Computed values

With r2SCAN + Boltzmann transport with electron-phonon scattering, we obtain for Au1 Ga1 (Pnma) (b is the shortest and c the longest lattice vector) (remark: this method missed its lab check on Hall coefficients for a constant mean free path; so anisotropic that a polycrystal's value can lie far from the mean; may not be converged) an ordinary low-field Hall coefficient RH for B ∥ a at 295 K (negative for electrons) of 0.354 ×10⁻¹⁰ m³/C, a low-field ordinary Hall constant at 295 K for a field applied along the b direction (positive if hole-like) of -0.652 ×10⁻¹⁰ m³/C, a low-field ordinary Hall coefficient RH at 295 K for B ∥ c of -0.210 ×10⁻¹⁰ m³/C, a direction-averaged ordinary low-field Hall coefficient RH at 295 K (negative for electrons) of -0.169 ×10⁻¹⁰ m³/C and a lattice-scattering-limited Hall mobility at 295 K based on averages over directions of 1.2 cm² V⁻¹ s⁻¹.

Calculations on wz-GaN with a cation-site Y concentration of 50% (relaxed lattice parameters and positions (zero stress), one Ga24Y24N48 SQS, no configurational averaging) with r2SCAN meta-GGA (remark: the same calculation in r2SCAN+rVV10 missed its lab check) yield a high-frequency dielectric constant perpendicular to the c axis of 6.04 and a high-frequency dielectric constant parallel to the c axis of 6.12.